DFT results

- monoclinic GaAl₂N₃ in Cc, (010) face, 9.4 Å film: DFT (PBEsol) electron affinity 3.5 eV
- orthorhombic B₂NP in Pmn2₁, (100) face, 12.9 Å film: r2SCAN+D3(BJ)-ATM electron affinity 3.8 eV
- tetragonal NaCd₂InS₄ in I4̄2m, (100) face, 12.1 Å film: HSE06 hybrid DFT electron affinity 4.2 eV
- rhombohedral RbTlI₂ in R3̄m, (101̄0) face, 5.8 Å film: r2SCAN meta-GGA (remark: doubtful: a label or description may not fit the structure that was computed) electron affinity 2.4 eV
- K2CaSn2S4 in C2/m, (010) surface, 8.1 Å film: N12-SX electron affinity 2.7 eV
- orthorhombic MgGaNO in Pca2₁, (100) face, 8.4 Å film: SOGGA electron affinity 3.3 eV
- orthorhombic Sr₃Cu₂O₅ in Immm, (010) face, 5.9 Å film: HSE06 hybrid DFT electron affinity 3.1 eV
- tetragonal Tl₂HgGeTe₄ in I4̄2m, (100) face, 4.2 Å film: N12 electron affinity 4.1 eV